First-principles data

According to r2SCAN, ordered Ga0.8Al0.2 [P4/mmm, tetragonal] has an E_form of 0.1 eV per atom.
At the r2SCAN level, AlAu4Ba [C2/m, monoclinic] shows an E_form of -0.5 eV per atom.
According to r2SCAN, Pt9Y2Ba [R-3m, rhombohedral] has an E_form of -0.9 eV per atom.
At the r2SCAN level, Ti2HfS [Cmcm, orthorhombic] shows an E_form of -0.9 eV per atom.
According to r2SCAN, Pd6Mn5Mg [Cmmm, orthorhombic] has an E_form of -0.6 eV per atom.
At the r2SCAN level, Y4FeTe [Pnma] shows an E_form of -0.5 eV per atom.
At the r2SCAN level, Zn2NbTi [P4/mmm, tetragonal] shows an E_form of -0.2 eV per atom.
According to r2SCAN, D03 YMg3 [Fm-3m] has an E_form of -0.1 eV per atom.
According to r2SCAN, Ni7CaSr2B2 [R-3m, rhombohedral] has an E_form of -0.2 eV per atom.
At the r2SCAN level, Ni3Mg2Si Laves phase shows an E_form of -0.4 eV per atom.
At the r2SCAN level, MoYN3 [Cmcm, orthorhombic] shows an E_form of -1.1 eV per atom.
According to r2SCAN, Ga6Pt4Ba [P-6m2, hexagonal] has an E_form of -0.7 eV per atom.
At the r2SCAN+rVV10 level, C18H12F4I2N2 [P-1, triclinic] shows an E_form of -0.2 eV per atom.
According to r2SCAN, MnZrGe2 [Pbam, orthorhombic] has an E_form of -0.5 eV per atom.
According to r2SCAN+rVV10, CuC2O4·3H2O [Pcca, orthorhombic] has an E_form of -1.1 eV per atom.
According to r2SCAN, ZnCu8Y3 [R3m, rhombohedral] has an E_form of -0.2 eV per atom.